First-principles data

Task: estimate the r2SCAN meta-GGA result for a Ga atom (bonded to 4 O; 3.77 Å from the defect) at an O vacancy with one H 2.2 Å away (charge -1; as H on metal; the missing O was bonded to 2 Ga and 1 Zn; the metals nearest to the vacant site are Ga at 1.6 Å, Zn at 1.7 Å, Ga at 2.7 Å, Zn at 3.1 Å and Zn at 3.2 Å) in amorphous In-Ga-Zn oxide (In:Ga:Zn = 1:1:2) (remark: such values missed their lab check; a learned potential made the glass; metals trap two of the electrons, and in HSE06 such forms are almost never as stable as charge +1; includes a lasting rearrangement of the glass).
Answer: ⁷¹Ga quadrupolar coupling constant C_Q 29.4 MHz and asymmetry parameter η of the electric field gradient tensor 0.21

Q: What does r2SCAN meta-GGA give for Mo substituting for Ti at the (131) twin boundary in C54 TiSi2 (substituting for Ti 2.6 Å from the boundary plane, one solute atom per 0.73 nm², with a the shortest axis and c the longest) (remark: not checked against measurements)?
A: The solute segregation energy, referenced to a substitutional site in bulk TiSi2 (negative values favour segregation) is 0.29 eV.

Q: What does LC-ωPBE-D3(BJ)/SMD//B3LYP-D4 give for the aqueous-phase hydrolysis of the Ga-Sb linkage by water in the GaCl2(H2O)-SbH2 cluster representing GaSb (extra explicit H2O: 3, medium: pure water, reaction: hydrolysis) (remark: this method missed its lab check; no saddle was found, so a constrained structure stands in for it; includes the metal's uptake of water; the metal may hold too few waters)?
A: The G_rel(TS2) at 25 °C (Ga–Sb bond rupture, isolated reactants = 0) is 56.4 kJ mol⁻¹.

Q: What does r²SCAN+rVV10 give for the reaction Si-O + H2 → Si-H + H-O of one molecule with one Si-O bond in amorphous La2Si2O7 (at one 1.61 Å bond picked as typical, with the attacked Si bonded to 4 O, and the leaving O to 1 Si and 2 La at angles of 100° and 143° to the bond, before the molecule comes) (remark: a learned potential made the glass)?
A: The partial charge of the attacked silicon from Bader analysis is 3.22 e and the net Bader charge on the departing O is -1.53 e.

Q: What does RPBE//rev-vdW-DF2 give for the reaction SiH3N(CH3)2* → SiH2N(CH3)2* + H* on Si-terminated MnP-type RhSi(011) (axes b < a < c) precovered with 3.8 CH2CHCH2 per nm² (supercell area of 1.58 nm²) (remark: the layer has a lower arrangement that the search missed; the layer rearranges into a higher form than its reference, and a lower one may exist; any barrier to entering the layer is left out)?
A: The transition-state energy referenced to the vapor-phase reactant is 0.31 eV.

Q: What does ωB97M-V/C-PCM//B3LYP-D4 give for the breaking of the germanium–silicon bond of Ge(SiH3)3-SiH3, a cluster mimicking SiGe, by the F⁻ anion with the NH4⁺ cation in water (explicit solvation by 3 extra waters, 1 molar etchant in preassociated form, direct channel, not via an adduct) (remark: this method missed its lab check)?
A: The complexation free energy at 25 °C (reactant complex minus separated reactants) is 42.4 kJ mol⁻¹, the Gibbs energy of the first transition state relative to the separated reactants (Ge-F forms, Ge-O forms and Ge-Si breaks, 25 °C) is 196.7 kJ/mol, the free energy at 25 °C of the bond-cleaved intermediate with a new group on the centre, relative to the isolated reactants is 185.9 kJ mol⁻¹, the ΔG of TS2 vs. separated reactants (H transfer, 25 °C) is 196.8 kJ mol⁻¹ and the ΔG of the product complex vs. separated reactants (25 °C) is 71.1 kJ mol⁻¹.

Q: What does r²SCAN molecular dynamics give for the recoil ejection of Br from the surface of initially clean Si(100)-p(2×2) (asymmetric dimers) with 1.7 Br/nm² added (4.976 eV Br recoil perpendicular to and away from the surface, outermost site, 1 Br–Si surface bond, cell area 1.18 nm², 0 K, one run)?
A: The displacement of Br along the outward surface normal after 16 fs is 0.54 Å, the displacement of Br along the outward surface normal after 34.28 fs is 1.07 Å, the displacement of Br along the outward surface normal after 52.32 fs is 1.51 Å, the displacement of Br along the outward surface normal after 80.14 fs is 2.05 Å, the displacement of Br along the outward surface normal after 111.94 fs is 2.55 Å and the displacement of Br along the outward surface normal after 147.71 fs is 3.04 Å.

Task: estimate the transition-state theory on r²SCAN+rVV10 with PBEsol's prefactor result for a single Zn adatom at a B step (with a triangular microfacet) of Ti(0001) (remark: this method missed its lab check on barriers; the program warned about an electronic state; the prefactor is assumed, and may be tenfold off).
Answer: rate constant k(25 °C) per path for descent of the step by the exchange mechanism 7.6e+07 s⁻¹, rate constant k(100 °C) per path for descent of the step by the exchange mechanism 6.2e+08 s⁻¹, rate constant k(250 °C) per path for descent of the step by the exchange mechanism 6.9e+09 s⁻¹ and rate constant k(400 °C) per path for descent of the step by the exchange mechanism 2.6e+10 s⁻¹

Task: estimate the DD-PBE0 result for H at an interstitial site in amorphous In-Zn oxide (In:Zn = 1:3 at. ratio) (153-atom cell, configuration 7, Fermi energy at the conduction band edge, ½H2 reference) (remark: a learned potential made the glass; the activation energy is too high, to judge by measurements).
Answer: E_f + E_m (lowest formation energy, long-range migration barrier), q = +1 0.19 eV

Task: estimate the binary-encounter-Bethe (BEB) theory on G0W0 levels//ωB97X-D3(BJ) result for gaseous Bi(vinyl) (name: vinylbismuth) (remark: not checked against measurements).
Answer: electron-impact TICS at 8 eV 0.0340 Å², electron-impact TICS at 10 eV 0.809 Å², electron-impact TICS at 12 eV 2.01 Å², electron-impact TICS at 15 eV 3.67 Å², electron-impact TICS at 20 eV 6.06 Å² and electron-impact TICS at 30 eV 9.02 Å²

Task: estimate the r2SCAN meta-GGA result for Sc at the Mo(110)/α-Al2O3(0001) coincidence interface with Al-terminated α-Al2O3 (solute on the most compressed Mo site, one per 0.77 nm², 11:4 cell match, 7.1° rotation, Al2O3 strain 2.4% and -3.9%) (remark: not checked against measurements; an idealized interface, with no sites tried inside the Al2O3; the cell's two interfaces act on each other across the thin layer).
Answer: energy of the segregated solute minus that of the solute on a substitutional site in bulk Mo -1.29 eV

Q: What does HSE06 on r²SCAN geometries give for an O atom (neighbours Zn at 1.88 Å (which has 4 O), Zn at 2.01 Å (4 O), In at 2.17 Å (4 O), In at 2.38 Å (4 O); 2.62 Å from the defect) at an O vacancy holding one H (charge -1; as H on metal; the missing O was bonded to 1 In, 1 Ga and 2 Zn; nearest metals Ga at 1.9 Å, Zn at 2.1 Å, In at 2.4 Å, Zn at 2.6 Å and In at 3.3 Å) in amorphous In-Ga-Zn oxide (In:Ga:Zn = 1:1:4) (remark: such values missed their lab check; a learned potential made the glass; it may ionize in a larger cell; metals trap two of the electrons, and in HSE06 such forms are almost never as stable as charge +1)?
A: The C_Q (e²qQ/h) of ¹⁷O is -1.96 MHz and the asymmetry parameter η of the electric field gradient tensor is 0.74.

Task: estimate the HSE06 on r²SCAN geometries result for an O atom (bonded to 2 In and 1 Ga; 2.70 Å from the defect) at interstitial H (charge -1; as a hydroxyl; nearest metals In at 2.5 Å, In at 2.6 Å, Ga at 2.6 Å, In at 2.6 Å and In at 2.8 Å) in In-Ga-Zn oxide (amorphous, 3:2:1 metal atomic ratio) (remark: such values missed their lab check; a learned potential made the glass; it may ionize in a larger cell; metals trap two of the electrons, and in HSE06 such forms are almost never as stable as charge +1).
Answer: C_Q (e²qQ/h) of ¹⁷O 3.53 MHz

Task: estimate the LAK on r²SCAN geometries result for an O atom (bonded to 1 Ga and 2 Zn; 2.91 Å from the defect) at interstitial H (charge -1; as H on metal; nearest metals In at 1.7 Å, Zn at 2.7 Å, Zn at 2.9 Å, Ga at 3.3 Å and Ga at 3.8 Å) in In-Ga-Zn oxide (amorphous, 2:3:1 metal atomic ratio) (remark: such values missed their lab check; a learned potential made the glass; usually not the lowest form at this charge; includes a lasting rearrangement of the glass).
Answer: C_Q (e²qQ/h) of ¹⁷O 3.39 MHz

Q: What does r2SCAN meta-GGA give for the 90 O atoms in amorphous gallium zinc oxide with an atomic Ga:Zn ratio of 1:1 (melt-quench model no. 7, without defects) (remark: not checked against measurements; a learned potential made the glass)?
A: The one-sigma scatter of initial-state 1s BE shifts among O atoms is 0.31 eV, the lowest O 1s binding energy relative to the mean over O atoms (initial state) is -0.74 eV and the most positive initial-state O 1s chemical shift from the average binding energy of these oxygen atoms is 0.78 eV.

Q: What does HSE06 hybrid DFT give for a normal Si-Si bond with an extra F atom near the interface of SiO2 on the (001) face of Si0.75Ge0.25 strained to Si (within Si0.75Ge0.25, 1.5 Å from interface no. 1) (remark: one site in one model; the passivant doesn't stay bonded at the defect; the defect moves or rebonds away from this site; its depth differs with its charge; this method missed its lab check)?
A: The defect transition level (+1/0) above E_V of Si0.75Ge0.25 is 0.05 eV and the defect transition level (0/-1) above E_V of Si0.75Ge0.25 is 0.70 eV.